Formula; Symmetry; Functional; Result
C26H31N3O6; P1; r2SCAN+rVV10; "effective mass of holes at an angle of 15° to [110] 13 m0; m_h* (15° from c*) 15 m0"
BaCuCrF7; Cc; r2SCAN+U; "formation energy relative to the convex hull 13 meV/atom; ρ 4.93 g/cm3"
Li2PbSnCl6; R3; r2SCAN shifted to the HSE06 gap + spin-orbit coupling; "n(0) 2.01; electronic dielectric constant 4.06; index of refraction n for 589 nm light 2.09; optical anisotropy Δn in the long-wavelength limit 0.027; birefringence at a wavelength of 589 nm 0.034; constringence 19"
WTeO6; R-3; r2SCAN shifted to the HSE06 gap; "direct optical absorption onset E_onset at 1 μm⁻¹ 3.87 eV; calculated optical absorption onset relative to E_g 0.48 eV; direct optical absorption onset E_onset at 10 μm⁻¹ 4.17 eV; direct contribution to the absorption coefficient at 589 nm 0.00 per μm; maximum theoretical PV efficiency for a 0.5-micrometer-thick absorber (direct absorption only) 0.1 %"
C2H10N2O6P2Zn2; P21/c; r2SCAN+rVV10; "n-type DOS effective mass 2.4 m0; N_C (300 K) 9.5e+19 cm^-3; energy offset of the second conduction band from the first 0.20 eV; hole mass 4.4 m0; effective hole mass for density of states calculations 4.3 m0; effective DOS N_v (T = 300 K) 2.2e+20 cm^-3"
Zr2RuIn; P2/m; DFT-r2SCAN; "R at λ = 450 nm 51 %; R at λ = 550 nm 55 %; R at λ = 633 nm 58 %; R at λ = 650 nm 58 %"
Rb3NdTb2S6; C2/m; r2SCAN+rVV10; "NN Tb–S separation 2.78 Å; NN Nd–S separation 2.85 Å; NN Rb–S separation 3.27 Å"
YPdPb; P-62m; DFT-r2SCAN; "C11 148 GPa; C12 61.0 GPa; C13 74.8 GPa; C33 111 GPa; C44 51.0 GPa"
Ir2CoGa; P4/mmm; r2SCAN + spin-orbit coupling; "magnetocrystalline anisotropy constant 5.47 MJ/m³; E_MCA 1.8 meV per magnetic atom; anisotropy field B_a 21 T; magnetic hardness parameter √(K/(μ₀M_s²)) 3.97; theoretical maximum energy product 87 kJ/m³; spin magnetization 0.66 T"
FeHfF6; P-1; r2SCAN+U; m*_h (∥ [10−1]) 14 m0
MnFeZn; I4mm; DFT-r2SCAN; "Zn-site V_zz -4.48 ×10²¹ V/m²; (V_xx − V_yy)/V_zz at the Zn site 0.00; magnitude of C_Q(Zn) 13.2 MHz; highest Zn NQR frequency 3.96 MHz"
Mg3Fe2O5; P-1; r2SCAN+U shifted to the HSE06 gap; "direct optical absorption onset E_onset at 1 μm⁻¹ 3.29 eV; calculated optical absorption onset relative to E_g 0.28 eV; direct optical absorption onset E_onset at 10 μm⁻¹ 5.49 eV; direct contribution to the absorption coefficient at 589 nm 0.00 per μm; maximum theoretical PV efficiency for a 0.5-micrometer-thick absorber (direct absorption only) 1.8 %"